aqueous [MoO3(H3SiO4)]⁻ (tetrahedral, singlet, ligand bound by 1 O, protonated at O ×3; ligand, in any protonation state: silicate) was studied in ωB97M-V/SMD//B3LYP-D4 with no outer waters, where its Wiberg index of the molybdenum–oxygen bond to the ligand equals 0.66 and its Mo–oxo bond order (Wiberg) equals 1.50.